PBEsol+D3 run on ordered CdSe0.5S0.5 in P-4m2 finished: enthalpy of mixing ΔH_mix from the F-43m end members CdS and CdSe = 5.302 meV per atom
Stillinger-Weber (force field) run on ordered CdSe0.75S0.25 in P-43m finished: enthalpy of mixing ΔH_mix from the F-43m end members CdS and CdSe = 3.546 meV per atom